Calculations on S1 Se1 Sn1 (space group P3m1) with PBE+D3(BJ) yield a unit-cell edge length a of 3.750 Å and a cell parameter along the c axis of 23.73 Å. With DFT-PBE, we obtain for Bi1 K2 O6 Sb1 (space group P4/mmm) a unit-cell edge length a of 4.168 Å, a cell parameter along the c axis of 8.367 Å, a mass per unit volume of 5.769 g/cm^3, a mean nearest-neighbor separation of 2.216 Å and a mean Bi–neighbor distance (6 nearest neighbors) of 2.127 Å. Calculations on Ge3 Pb1 Si2 (space group P3m1) (biaxial ε_∥ = +0.75% in (0001) ∥ {111}_cubic) with DFT-PBE yield a unit-cell edge length a of 4.157 Å and a cell parameter along the c axis of 10.29 Å. Calculations on nickel at the silver position (next to 1 Br and 3 Cl) in Ag2 Br1 Cl1 (space group P3m1) (1-in-18 replacement) with DFT-PBEsol yield a unit-cell edge length a of 4.238 Å, a cell parameter along the c axis of 6.839 Å, an average distance from the impurity site to the 4 nearest atoms of 2.314 Å and a change in average atomic volume of -1.924 %. Calculations on w-indium(III) nitride with DFT (LDA) yield a unit-cell edge length a of 3.503 Å and a cell parameter along the c axis of 5.665 Å. Experiment gives InN (P63mc) a = 3.548 Å (hexagonal). Calculations on gallium at the zinc position (site 2 of 2) in Mg2 S3 Se1 Zn2 (space group Cm) (with 25% gallium and +1.6% equibiaxial strain parallel to (10-10) in the ordered crystal's frame) with DFT-PBEsol yield a unit-cell edge length a of 6.841 Å, a cell length b of 3.984 Å, a cell parameter along the c axis of 13.16 Å, an average distance from the impurity site to the 4 nearest atoms of 2.454 Å and a change in average atomic volume of 1.996 %. With DFT-r2SCAN, we obtain for silver at the magnesium position in Mg1 O2 Zn1 (space group Pmc21) (1-in-8 replacement) a unit-cell edge length a of 3.294 Å, a cell length b of 5.602 Å, a cell parameter along the c axis of 5.211 Å, an average distance from the impurity site to the 4 nearest atoms of 2.206 Å and a change in average atomic volume of 1.797 %. Calculations on chlorine at the tellurium position (next to 1 Hf and 2 Ti) in Hf1 Se2 Te2 Ti1 (space group Pm) (1-in-8 replacement) with r2SCAN+D3(BJ) yield a unit-cell edge length a of 6.438 Å, a cell length b of 3.742 Å, a cell parameter along the c axis of 6.469 Å, an average distance from the impurity site to the 3 nearest atoms of 2.644 Å and a change in average atomic volume of -0.958 %. With DFT-PBEsol, we obtain for Cu2 Ga1 In1 O4 (space group P-3m1) a unit-cell edge length a of 3.138 Å and a cell parameter along the c axis of 11.54 Å. With DFT-PBEsol, we obtain for Cu substituting for Ni in Fe2Ni (space group P-3m1) (1 in 9) a unit-cell edge length a of 3.967 Å, a cell parameter along the c axis of 2.410 Å, an average distance from the impurity site to the 8 nearest atoms of 2.453 Å and a change in average atomic volume of 0.204 %. Calculations on WMoC (space group I-4m2) with DFT-PBEsol yield a unit-cell edge length a of 4.272 Å and a cell parameter along the c axis of 7.997 Å. With DFT-PBEsol, we obtain for Pb4TeSe3 (space group Pm-3m) a unit-cell edge length a of 6.200 Å. Calculations on C2 Nb1 Si2 Ti3 (space group Pmm2) with DFT-PBEsol yield a unit-cell edge length a of 2.957 Å, a cell length b of 5.648 Å and a cell parameter along the c axis of 6.469 Å. With PBE+D3(BJ), we obtain for 1T-platinum diselenide (space group P-3m1) a unit-cell edge length a of 3.773 Å, a cell parameter along the c axis of 4.806 Å, a mass per unit volume of 9.894 g/cm^3, a mean nearest-neighbor separation of 2.526 Å and a mean interlayer distance of 4.806 Å. Experimentally, PtSe2 (P-3m1) has a = 3.724, c = 5.062 Å (trigonal, C6) and a density of 9.53 g/cm³. With DFT-PBEsol, we obtain for TaSiC2 (space group P63mc) a unit-cell edge length a of 3.190 Å, a cell parameter along the c axis of 11.05 Å, a mass per unit volume of 7.948 g/cm^3, a mean nearest-neighbor separation of 1.956 Å and a shortest interatomic distance of 1.924 Å. Calculations on InGa2Sb3 (space group Imm2) with DFT-PBE yield a unit-cell edge length a of 4.492 Å, a cell length b of 13.47 Å, a cell parameter along the c axis of 6.357 Å, a mass per unit volume of 5.347 g/cm^3, a mean nearest-neighbor separation of 2.718 Å and a shortest interatomic distance of 2.693 Å. With DFT-PBEsol, we obtain for RuNiAl2 (space group P4/mmm) a unit-cell edge length a of 2.973 Å, a cell parameter along the c axis of 5.671 Å, a mass per unit volume of 7.080 g/cm^3, a mean nearest-neighbor separation of 2.535 Å and a shortest interatomic distance of 2.534 Å. With DFT-PBE, we obtain for yttrium scandate (space group P3m1) a unit-cell edge length a of 3.540 Å, a cell parameter along the c axis of 5.797 Å, a mass per unit volume of 4.801 g/cm^3, a mean nearest-neighbor separation of 2.168 Å and a shortest interatomic distance of 2.071 Å. Measurements on YScO3 (perovskite, Pnma) find a density of 4.931 g/cm³ (from unit-cell volume). Calculations on CeZrO2S2 (space group R3m) with PBE+D3(BJ) yield a unit-cell edge length a of 3.778 Å, a cell parameter along the c axis of 26.36 Å, a mass per unit volume of 5.007 g/cm^3, a mean nearest-neighbor separation of 2.362 Å and a mean interlayer distance of 8.788 Å. Calculations on phosphorus at the selenium position in CdI2-type hafnium diselenide (with 12.5% phosphorus) with PBE+D3(BJ) yield a unit-cell edge length a of 3.688 Å, a cell parameter along the c axis of 5.944 Å, an average distance from the impurity site to the 3 nearest atoms of 2.554 Å and a change in average atomic volume of -3.466 %. Calculations on Fe substituting for Co in LaCoO3 (space group R-3c) (1 in 8) with DFT-PBEsol yield a unit-cell edge length a of 5.406 Å, a cell parameter along the c axis of 12.94 Å, an average distance from the impurity site to the 6 nearest atoms of 1.925 Å and a change in average atomic volume of 1.104 %. Calculations on selenium at the sulfur position (next to 3 Re) in Re1 S4 Sn1 (space group P-6m2) (1-in-16 replacement) with PBE+D3(BJ) yield a unit-cell edge length a of 3.423 Å, a cell parameter along the c axis of 11.69 Å, an average distance from the impurity site to the 3 nearest atoms of 2.578 Å and a change in average atomic volume of 0.783 %. With DFT-PBE, we obtain for germanium at the indium position in In1 N4 Sc3 (space group P4/mmm) (1-in-4 replacement) a unit-cell edge length a of 3.201 Å, a cell parameter along the c axis of 9.139 Å, an average distance from the impurity site to the 6 nearest atoms of 2.175 Å and a change in average atomic volume of -1.587 %. Calculations on Nb1 P2 Ta1 (space group Imm2) with DFT-PBE yield a unit-cell edge length a of 3.333 Å, a cell length b of 3.347 Å, a cell parameter along the c axis of 11.42 Å, a mass per unit volume of 8.752 g/cm^3, a mean nearest-neighbor separation of 2.536 Å and a shortest interatomic distance of 2.536 Å. Calculations on zinc at the germanium position (site 4 of 4) in Ge4 Si6 W5 (space group P1) (1-in-8 replacement) with DFT-PBEsol yield a unit-cell edge length a of 3.237 Å, a cell length b of 6.493 Å, a cell parameter along the c axis of 10.29 Å, an average distance from the impurity site to the 10 nearest atoms of 2.651 Å and a change in average atomic volume of -0.119 %. Calculations on CdHg2Te3 (space group Imm2) with DFT-PBEsol yield a unit-cell edge length a of 4.611 Å, a cell length b of 13.81 Å, a cell parameter along the c axis of 6.498 Å, a mass per unit volume of 7.195 g/cm^3, a mean nearest-neighbor separation of 2.816 Å and a shortest interatomic distance of 2.813 Å. With DFT-r2SCAN, we obtain for Al substituting for Cd in CdZnTe2 (space group R3m) (14.3% Al) a unit-cell edge length a of 4.473 Å, a cell parameter along the c axis of 22.02 Å, an average distance from the impurity site to the 4 nearest atoms of 2.653 Å and a change in average atomic volume of -0.091 %. With DFT-PBEsol, we obtain for Ca3 Mn1 O4 (space group C2/m) a unit-cell edge length a of 10.91 Å, a cell length b of 3.312 Å, a cell parameter along the c axis of 5.731 Å, a mass per unit volume of 3.893 g/cm^3, a mean nearest-neighbor separation of 2.304 Å and a ∠(a, c) of the conventional cell of 99.73 degrees. Calculations on a sheet of Pt1 Se3 Te1 Ti1 with DFT-PBEsol yield a unit-cell edge length a of 3.611 Å, a cell length b of 6.026 Å, a mean nearest-neighbor separation of 2.496 Å, a vertical height h between the lowest and highest atoms of 3.397 Å and a mean Se–neighbor distance (3 nearest neighbors) of 2.523 Å. With DFT-PBEsol, we obtain for Al1 N3 Sc2 (space group C2/c) a unit-cell edge length a of 5.309 Å, a cell length b of 9.282 Å, a cell parameter along the c axis of 5.316 Å, a mass per unit volume of 4.257 g/cm^3, a mean nearest-neighbor separation of 2.125 Å and a ∠(a, c) of the conventional cell of 108.8 degrees. With DFT-PBEsol, we obtain for K1 Na2 S4 Sb1 (space group I-42m) a unit-cell edge length a of 7.116 Å, a cell parameter along the c axis of 7.681 Å, a mass per unit volume of 2.861 g/cm^3, a mean nearest-neighbor separation of 2.597 Å and a shortest interatomic distance of 2.359 Å. Calculations on niobium at the hafnium position in C1 Hf1 N1 W1 (space group P3m1) (1-in-9 replacement) with DFT-r2SCAN yield a unit-cell edge length a of 2.981 Å, a cell parameter along the c axis of 5.783 Å, an average distance from the impurity site to the 6 nearest atoms of 2.305 Å and a change in average atomic volume of -0.422 %.